Computed values

Au2GeS3 (#9) by DFT (PBEsol) => volumetric mass density 7.255 g cm⁻³, length of lattice vector a 6.702 Å, unit cell dimension b 11.95 Å, c 6.673 Å, interaxial angle β in the conventional cell 105.5 degrees
Y2FeAlO6 (yttrium iron aluminum oxide) (#225) by DFT (PBE) => volumetric mass density 5.735 g cm⁻³, ⟨dNN⟩ 2.007 Å, length of lattice vector a 7.447 Å, ⟨dNN⟩ (Y site, 12-fold coordination) 2.633 Å